With r2SCAN molecular dynamics, we obtain for the recoil ejection of Si from the surface of H/Si(111) (initially one H atop each surface Si) with 2.6 × 10¹⁴ cm⁻² of added HCl (kick along the outward normal to the Si atom and not to its ligands, which has 1 Si-Si and 3 Si-Cl bonds to the surface or its ligands and lies 0.82 Å below the highest atom, 1.15 nm² cell at 0 K) (remark: not checked against measurements) an estimated final outward KE of escaped SiCl3 following a recoil of 13.55 eV of 0.89 eV, an outward kinetic energy of escaped silicon (estimated, 14.3 eV recoil) of 0.01 eV and an outward kinetic energy of escaped silicon (estimated, 17.51 eV recoil) of 4.10 eV.